DFT results

With r2SCAN with semicore states, we obtain for an O atom (bonded to 1 In, 1 Ga and 1 Zn at 1.83 to 2.06 Å) in InGaZnO4 (amorphous, low density, 5.53 g/cm³) (sample 4, generated by quenching, no defect introduced) (remark: such values missed their lab check; a learned potential made the glass) a C_Q (e²qQ/h) of ¹⁷O of 6.19 MHz.